Computed values

With HSE06, we obtain for strontium incorporated on the hafnium sublattice in ordered Hf0.5Zr0.5O2 (Pc, No. 7) (net spin 2 μB at charge +2 and 1 μB at charge +1) (remark: the same atoms are lower as another defect; the host also self-traps holes; such energies were too low in their lab check) a vertical optical transition energy for hole ionization at q = +2 of 2.13 eV.